First-principles data

anatase TiO2 (I41/amd) by PBEsol+U → computed band gap 2.42 eV; vs experimental value: band gap 3.2 eV (anatase)
rhombohedral graphite (C) (R3̄m), at 3 GPa by LDA → lowest optical phonon at the zone centre (negative if imaginary) 818.0 cm⁻¹
K2CaSnGeS4 (Cm) by r²SCAN → mean electronic relative permittivity 6.114, long-wavelength refractive index (mean over directions) 2.473
SrCaNBr (P2/m) by PET-OMAD-S (machine-learned potential) → volume 22.0 Å³/atom